First-principles data

## ZrRu(111) on a Bi2OS2(001) substrate
r²SCAN+rVV10 results
shortest distance across: 2.33 Å
interface dipole: -1.53 eV

## hexagonal La(0001) on a BP(110) substrate, coincidence cell 3
r²SCAN+rVV10 results
shortest distance across: 2.49 Å
interface dipole: -2.03 eV

## TlInS2(10-14) on a Si(111) substrate, coincidence cell 3
r²SCAN+rVV10 results
shortest distance across: 2.15 Å

## Y2C(0001) on a Se(10-10) substrate
r²SCAN+rVV10 results
shortest distance across: 2.67 Å
interface dipole: -0.930 eV

## Mg(10-11) on a RbDyS2(10-14) substrate
r²SCAN+rVV10 results
shortest distance across: 2.55 Å
interface dipole: 1.42 eV

## bcc W(100) on a SiO2(100) (I-42d) substrate, coincidence cell 4
r²SCAN+rVV10 results
shortest distance across: 1.91 Å

## PdAs2(100) on a LaOF(001) substrate, coincidence cell 3
r²SCAN+rVV10 results
shortest distance across: 2.30 Å
interface dipole: 0.247 eV

## Ta(110) on a ZnPtF6(01-12) substrate
r²SCAN+rVV10 results
shortest distance across: 2.06 Å
interface dipole: -1.65 eV

## I4/mmm WSi2(001) on P41212 SiO2(100), fit 4
r²SCAN+rVV10 results
shortest distance across: 1.65 Å

## NbSe2(0001) on an YNiSb(110) substrate
r²SCAN+rVV10 results
shortest distance across: 2.56 Å
interface dipole: 2.10 eV

## CuSe2(010) on a Si2N2O(100) substrate, coincidence cell 2
r²SCAN+rVV10 results
shortest distance across: 1.90 Å

## Al(100) on an AgAlSe2(110) substrate
r²SCAN+rVV10 results
shortest distance across: 2.48 Å
interface dipole: -0.475 eV

## tetragonal MoO2(100) on a MgTa2O6(101) substrate
r²SCAN+rVV10 results
shortest distance across: 1.89 Å
interface dipole: 1.22 eV

## Zn3Mo2O9(001) on a Ca2Ta2O7(100) substrate
r²SCAN+rVV10 results
shortest distance across: 1.93 Å
interface dipole: 0.0492 eV

## Ru(10-10) on a La2Si2O7(001) substrate
r²SCAN+rVV10 results
shortest distance across: 2.06 Å
interface dipole: 0.846 eV

## TaN(10-10) (P-62m) on a Ba3V2O8(0001) substrate
r²SCAN+rVV10 results
shortest distance across: 2.03 Å
interface dipole: 3.19 eV

## P42/mnm RuO2(110) on P63mc CdS(11-20)
r²SCAN+rVV10 results
shortest distance across: 1.66 Å
interface dipole: 0.328 eV

## CoSi2(110) on a ScAl3N4(010) [wurtzite (11-20)] substrate, coincidence cell 2
r²SCAN+rVV10 results
shortest distance across: 1.76 Å
interface dipole: 1.89 eV

## P63/mmc Hf(0001) on P-43m Cu3VS4(110)
r²SCAN+rVV10 results
shortest distance across: 2.42 Å
interface dipole: -0.631 eV

## P21/m TaSe3(001) on P42/nmc HfO2(100), fit 3
r²SCAN+rVV10 results
shortest distance across: 2.97 Å
interface dipole: 0.0651 eV

## Mg(0001) on an AgInS2(110) substrate
r²SCAN+rVV10 results
shortest distance across: 2.45 Å
interface dipole: -0.901 eV

## WSi2(001) on a CaO(100) substrate
r²SCAN+rVV10 results
shortest distance across: 1.70 Å
interface dipole: 2.77 eV

## Fm-3m Ag(111) on Cmce FeSi2(110), fit 2
r²SCAN+rVV10 results
shortest distance across: 2.41 Å
interface dipole: -0.307 eV

## Fd-3m LiGa(110) on Pbcn AlTaO4(010)
r²SCAN+rVV10 results
shortest distance across: 1.87 Å
interface dipole: 0.331 eV